DFT results

When nickel on the silicon site at the undissociated screw dislocation in silicon (Si) (Fd-3m) (Burgers vector 1/2⟨110⟩, line along ⟨110⟩, core structure: glide set, reconstructed with a double period, one defect per 15.4 Å of line) is calculated with r2SCAN meta-GGA (remark: this method missed its lab check), the defect–dislocation binding energy at EF = EV + 0.21 eV, positive for attraction is 1.49 eV and the defect–dislocation binding energy at EF = EV + 0.57 eV, positive for attraction is 1.34 eV.
We ran dielectric-dependent r2SCAN hybrid on r2SCAN geometries on Cd_Ga substitutional defect at a 30° Shockley partial with Ga core in gallium arsenide (GaAs) (F-43m) (Burgers vector 1/6⟨112⟩, line along ⟨110⟩, glide plane (111), core structure: glide set, with its core atoms paired along the line, one defect per 16.0 Å of line) (remark: the same calculation in r2SCAN missed its lab check in Si; includes the potential of a charged line, which depends on the cell) and found that its defect–dislocation binding energy at midgap EF, q = +1 at the core and q = -1 in the bulk, positive for attraction is 0.31 eV.
We ran dielectric-dependent r2SCAN hybrid on r2SCAN geometries on Li interstitial at the In-core 30° Shockley partial dislocation in indium phosphide (InP) (F-43m) (Burgers vector 1/6⟨112⟩, line along ⟨110⟩, glide plane (111), core structure: glide set, with its core atoms paired along the line, one defect per 16.7 Å of line) (remark: the same calculation in r2SCAN missed its lab check in Si; includes the potential of a charged line, which depends on the cell) and found that its binding energy to the dislocation in charge state +1 (positive = attractive) is 0.35 eV.
When aluminum on the silicon sublattice at the Si-core Lomer dislocation in silicon carbide (SiC) (F-43m) (Burgers vector 1/2⟨110⟩, line along ⟨110⟩, glide plane (001), core structure: 5/7 ring, one defect per 12.3 Å of line) is calculated with HSE06 on r2SCAN geometries (remark: the same calculation in r2SCAN missed its lab check in Si; the crystal between the cell's cores is strongly sheared), the defect–dislocation binding energy at EF = EV + 0.34 eV, positive for attraction is 0.74 eV and the defect–dislocation binding energy at EF = EV + 2.18 eV, positive for attraction is 0.73 eV.